{"compound": "Cd5HgSTe5", "space_group": "P3m1", "system": "antimony on the tellurium site (site 5 of 5), 1 in 15", "method": "PBE", "remark": "doubtful: the moment doesn't fit the electron count, so bands are partly filled on this k-mesh", "computed gap between filled and empty levels [eV]": 0.000}